DFT results

MoTi$_{3}$N$_{2}$ (Imm2), (010)-oriented surface, slab thickness = 8.3 Å by r2SCAN meta-GGA => work function 3.58 eV
CrFe2, (10-10) film, about 10 Å thick ({211} on the underlying cubic axes), with Ni for the outermost Fe by DFT (PBE) (remark: doubtful) => work function 4.64 eV